r²SCAN+U run on BaFe2TiO6 [Cm] finished: net magnetization = 0.37 T, energy of the lowest non-ferromagnetic order relative to the ferromagnetic state = -201 meV per magnetic atom
r²SCAN run on Cu4GeO4 [C2/m] (remark: the magnetic order is undecided) finished: net magnetization = 0.10 T, absolute spin polarisation at the Fermi level = 22 %
r²SCAN run on Sr4TaP [P-3m1] (remark: the magnetic order is undecided) finished: net magnetization = 0.03 T, absolute spin polarisation at the Fermi level = 8 %
r²SCAN run on Cr2Co4P3 [P-6] (remark: the magnetic order is undecided) finished: net magnetization = 0.00 T, absolute spin polarisation at the Fermi level = 0.00 %, energy of the lowest non-ferromagnetic order relative to the ferromagnetic state = -58 meV per magnetic atom
r²SCAN+U run on CuCo3O4 [C2] finished: net magnetization = 0.00 T, energy of the lowest non-ferromagnetic order relative to the ferromagnetic state = -47 meV per magnetic atom
r²SCAN run on FeAl [P4/mmm] finished: net magnetization = 0.00 T, absolute spin polarisation at the Fermi level = 0.00 %, energy of the lowest non-ferromagnetic order relative to the ferromagnetic state = -179.5 meV per magnetic atom
r²SCAN+U run on Zn2CoMnO4 [Pm] (remark: the magnetic order is undecided) finished: net magnetization = 0.24 T, energy of the lowest non-ferromagnetic order relative to the ferromagnetic state = -85 meV per magnetic atom
r²SCAN+U run on double perovskite Ca2FeOsO6 finished: net magnetization = 0.20 T
r²SCAN+U run on Fe11V8O30 [P-1] finished: net magnetization = 0.60 T, energy of the lowest non-ferromagnetic order relative to the ferromagnetic state = -65 meV per magnetic atom
r²SCAN run on V4MnFe2 [P4/mmm] finished: net magnetization = 0.00 T, absolute spin polarisation at the Fermi level = 0.00 %
r²SCAN+U run on LaCoO3 [Pnma] finished: net magnetization = 0.40 T [expt.: LaCoO3 (phase not stated): saturation moment per atom 0.14 μB (film, 10 K, epitaxially strained on LSAT(111))]
r²SCAN run on MgMn2Rh2P4 [P21/m] (remark: the magnetic order is undecided) finished: net magnetization = 0.32 T, absolute spin polarisation at the Fermi level = 19 %, energy of the lowest non-ferromagnetic order relative to the ferromagnetic state = -51 meV per magnetic atom